Computed values

1. tetragonal TaPd₂Cu in I4/mmm, neutral copper on the palladium site, 32-site supercell: r2SCAN+D3(BJ)-ATM electronic DOS in a window of about ±0.4 eV centered on the Fermi energy 0.556 states/eV per atom
2. tetragonal FePt₄Pd in P4/mmm, (101) surface, 10.6 Å thick film: DFT (PBEsol) ⟨dNN⟩ 2.616 Å, film thickness (nucleus to nucleus) 9.474 Å, minimum atomic pair distance r_min 2.549 Å
3. rhombohedral FePd₃ in R-3m: r2SCAN+rVV10 atomic volume 14.2 Å³/atom
4. orthorhombic In₂Sn₅ in Immm, (100) surface, 6.7 Å thick film: HSEsol (remark: doubtful) electronic DOS in a window of about ±0.2 eV centered on the Fermi energy 0.376 states/eV per atom
5. CoPt3Ni2 in C2/m, neutral Co-on-Ni antisite (site 2 of 3), 36-atom cell: BEEF-vdW electronic DOS in a window of about ±0.4 eV centered on the Fermi energy 1.268 states/eV per atom, DOS spin polarization near EF -48.86 %, net spin magnetisation per cell 27.99 μB, max. atomic spin moment ms 1.967 μB
6. hexagonal Hf₆ZrTi₂ in P6/mmm, (10-10) surface, 4.2 Å thick film: DFT (PBEsol) calculated band-gap energy 0.00 eV
7. tetragonal Sr₂SnO₄ in P4₂/ncm: r2SCAN meta-GGA enthalpy of formation -2.68 eV/atom
8. Cd3STe2 in P3m1: HSE03 calculated widest DOS gap near the Fermi level EF 0.782 eV, calculated energy of the lowest unoccupied state relative to the highest occupied state 0.782 eV
9. Y2Ag2ZrTiS8 in C2/m: MS0 (remark: doubtful: it includes the strain energy of another functional's geometry) enthalpy of formation -1.51 eV/atom
10. A15 Ti3Ir in Pm-3n, Mg substituting for Ir, 1 in 8: r2SCAN+SOC ΔE_sub 3.38 eV
11. tetragonal HfZr₃CN₃ in P4mm, neutral vacancy on the carbon sublattice, 32-atom supercell, referenced to the pure elements: rev-vdW-DF2 (remark: doubtful: it includes the strain energy of another functional's geometry) E_f 1.74 eV
12. monoclinic InGa₃Al₂N₆ in C2, (100) surface, 4.8 Å thick film: HISS+SOC (remark: doubtful: it includes the strain energy of another functional's geometry) surface energy per unit area 2.26 J/m²